[r2SCAN+U shifted to the HSE06 gap] orthorhombic KHg2CoO4 (I222, orthorhombic): n(0) = 2.19, high-frequency dielectric constant = 4.78, refractive index at a wavelength of 589 nm = 2.35, Δn(λ → ∞) = 0.326, birefringence value (Δn) at λ = 589 nm = 0.447, absorption threshold for vertical transitions at α = 1 μm⁻¹ = 2.48 eV
[r2SCAN+U shifted to the HSE06 gap] monoclinic Na3Cd2UO6 (C2/m, monoclinic): n(0) = 1.92, high-frequency dielectric constant = 3.69, refractive index at a wavelength of 589 nm = 1.96, Δn(λ → ∞) = 0.075, birefringence value (Δn) at λ = 589 nm = 0.082, V_d = 30
[r2SCAN shifted to the HSE06 gap] tetragonal LaAgOS (P4/nmm, tetragonal): n(0) = 2.46, high-frequency dielectric constant = 6.04, refractive index at a wavelength of 589 nm = 2.62, Δn(λ → ∞) = 0.006, birefringence value (Δn) at λ = 589 nm = 0.007, absorption threshold for vertical transitions at α = 1 μm⁻¹ = 2.42 eV
[r2SCAN+U shifted to the HSE06 gap] Sr9Ni7O21 (P1): n(0) = 2.26, high-frequency dielectric constant = 5.10, refractive index at a wavelength of 589 nm = 2.43, Δn(λ → ∞) = 0.183, birefringence value (Δn) at λ = 589 nm = 0.246, absorption threshold for vertical transitions at α = 1 μm⁻¹ = 2.66 eV
[r2SCAN+rVV10 shifted to the HSE06 gap] monoclinic K2Pu3Cl8 (C2/m, monoclinic): n(0) = 2.93, high-frequency dielectric constant = 8.56, refractive index at a wavelength of 589 nm = 1.50, Δn(λ → ∞) = 1.843, birefringence value (Δn) at λ = 589 nm = 0.615, absorption threshold for vertical transitions at α = 1 μm⁻¹ = 0.52 eV
[r2SCAN shifted to the HSE06 gap] CuSc2B4O10 (P21/c): n(0) = 1.84, high-frequency dielectric constant = 3.40, refractive index at a wavelength of 589 nm = 1.87, Δn(λ → ∞) = 0.066, birefringence value (Δn) at λ = 589 nm = 0.072, V_d = 55
[r2SCAN shifted to the HSE06 gap] trigonal CaBiSbO6 (P-31c, trigonal): n(0) = 1.94, high-frequency dielectric constant = 3.75, refractive index at a wavelength of 589 nm = 1.99, Δn(λ → ∞) = 0.101, birefringence value (Δn) at λ = 589 nm = 0.107, V_d = 23
[r2SCAN+rVV10 shifted to the HSE06 gap] monoclinic PbSe (Cm, monoclinic): n(0) = 3.47, high-frequency dielectric constant = 12.0, refractive index at a wavelength of 589 nm = 4.51, Δn(λ → ∞) = 0.280, birefringence value (Δn) at λ = 589 nm = 0.613, absorption threshold for vertical transitions at α = 1 μm⁻¹ = 1.53 eV [measured: PbSe (Fm-3m): refractive index = 4.59 (at 3000 nm, 298 K, reflection coefficient); PbSe (cubic): electronic permittivity = 22.9 (high-frequency limit)]